DFT results

With LDA, we obtain for ZrCl4 in P2/c (remark: doubtful) an electron band mass of 3.10 m0.
With PBEsol, we obtain for MnFe7B4 in Cmm2, No. 35 (+2.4% biaxial strain parallel to (001)) a magnetic moment of 1.08 Bohr magnetons per atom.
Calculations on Sn2CO6 in C222, No. 21 with MACE-MPA-0 (machine-learned potential) (remark: doubtful: it relaxed to a cell whose proportions differ from the given one's by over 8%) yield a V/N of 16.8 Å3/atom.
With PBE+D3(BJ), we obtain for ordered In0.5Ga0.5Se in P63mc, No. 186 a bulk modulus B0 of 28 GPa.